Calculated properties

With HISS, we obtain for P on the Se site (P_{Se}) (site 1 of 4) in triclinic Sn3HfSe8 (P-1) (1 out of 16) a calculated width of the largest electronic gap close to E_F of 0.280 eV, a calculated highest occupied to lowest unoccupied eigenvalue gap of 0.280 eV, a M_tot per cell of 1 Bohr magnetons and a largest on-site spin moment of 0.432 Bohr magnetons.
With r2SCAN, we obtain for monoclinic Al6P5Sb (C2) an average volume per atom of 21.8 Å³/atom.
With evGW@r2SCAN, we obtain for orthorhombic MoPO4 (Cmcm) (remark: not the ground state) a calculated width of the largest electronic gap close to E_F of 3.808 eV and a calculated highest occupied to lowest unoccupied eigenvalue gap of 3.808 eV.
With r2SCAN+D3(BJ), we obtain for monoclinic SiSTe (P21/c) an electron band mass of 0.85 mₑ.
Calculations on trigonal PtPdCa2O6 (P312) with EV93 yield a mean high-frequency relative permittivity of 4.869 and an isotropically averaged refractive index n(λ → ∞) of 2.207.
Calculations on neutral Ta on the Pd site (Ta_{Pd}) in monoclinic PdTa2Se6 (C2/m) (45-atom host supercell, chemical potentials taken from the elemental phases) with vdW-DF-C09 (remark: doubtful: it includes the strain energy of another functional's geometry) yield a formation energy of 0.51 eV.
With r2SCAN, we obtain for Al on the Si site (Al_{Si}) in hexagonal Ti3SiN2 (P63/mmc) (1 out of 8) a DOS within ~0.4 eV of E_F of 0.361 states/eV per atom.
Calculations on a tetragonal SnCdNa2S4(100) slab (I-4) (film thickness 16.1 Å) with HSE06 yield a calculated lowest direct band-gap energy E_dir of 2.996 eV.
With r2SCAN, we obtain for orthorhombic Ti2LaB2 (Fmmm) a DOS within ~0.4 eV of E_F of 0.684 states/eV per atom.
With SevenNet-0 (machine-learned potential), we obtain for monoclinic Ti2AsPSe8 (C2/m) (remark: doubtful: it includes the strain energy of another functional's geometry) a ΔE_f of -0.57 eV/atom.
With PBEsol, we obtain for a neutral I vacancy (V_{I}) (site 1 of 2) in rhombohedral NiSc7I12 (R-3) (40-atom host supercell, chemical potentials taken from the elemental phases) (remark: doubtful) a formation energy of 3.12 eV.
When undoped YNbO4 (C2/c) is measured, the band gap is 4.1 eV. Calculations on Te substituting for Nb in tetragonal YNbO4 (I41/a) (1 in 10) with r2SCAN+rVV10 yield a calculated width of the largest electronic gap close to E_F of 1.966 eV and a calculated highest occupied to lowest unoccupied eigenvalue gap of 0.837 eV.
Calculations on ThSi2-type yttrium disilicide (I41/amd) with PBEsol yield a DOS within ~0.4 eV of E_F of 0.415 states/eV per atom.
With PBEsol, we obtain for a rhombohedral VZrHf2N4(11-20) slab (R3m) (film thickness 7.9 Å) a surface energy γ of 2.75 J/m2.
With r2SCAN, we obtain for Au on the Hg site (Au_{Hg}) in monoclinic Zn2HgSe3 (Cc) (1 out of 6) a calculated width of the largest electronic gap close to E_F of 0.699 eV and a calculated highest occupied to lowest unoccupied eigenvalue gap of 0.000 eV.
With r2SCAN, we obtain for trigonal BiCdSb (P3m1) a DOS within ~0.2 eV of E_F of 0.433 states/eV per atom.